DFT results

Formula	Symmetry	System	Theory	Remark	Result
gas-phase abstraction from SiH(CH3)3 by CH3 to form Si(CH3)3 and CH4	-	-	transition-state theory with Eckart tunneling on r2SCAN-D4//ωB97X-D3(BJ)	-	log10 k at 100 °C (high-pressure limit, k in cm³ molecule⁻¹ s⁻¹) -15.8; log10 k at 200 °C (high-pressure limit, k in cm³ molecule⁻¹ s⁻¹) -15.2; log10 k at 300 °C (high-pressure limit, k in cm³ molecule⁻¹ s⁻¹) -14.7; log10 k at 400 °C (high-pressure limit, k in cm³ molecule⁻¹ s⁻¹) -14.3
ZrSi2	Cmcm	free-standing 0.55 nm thick (001) film, 3 atomic layers, 300 K, current along [1-10]	PBEsol + non-self-consistent spin-orbit coupling on rescaled r2SCAN geometries	not checked against measurements	Sharvin conductance per unit width 3.57 G₀/nm; area-specific ballistic conductance G_bal/A 0.507 ×10¹⁵ S/m²; ballistic conductance per area normalized to the bulk value 2.10; conductivity normalised by its bulk value at the same constant τ 2.44
Ge(110):H (1 H per top Ge)	-	etch step (*Ge)(*GeH)GeCl2 + HCl(g) → (*GeH)GeCl3 + *GeH (HCl breaking the Ge-Ge back bond; once the site has reacted with 1 HCl), 1.36 nm² cell	r2SCAN+rVV10	-	dipole change Δμ per cell along the outward surface normal (adsorbed-product state minus starting surface) -0.17 e Å
Ir	Fm-3m, no. 225	pair of substitutional copper (replacing iridium) and interstitial nitrogen atoms, 108-site supercell, 3.20 Å apart, sharing 2 host neighbours, N beside 4 Ir	PBEsol on rescaled r2SCAN geometries	not checked against measurements	pair binding energy (positive when binding is favorable) 0.087 eV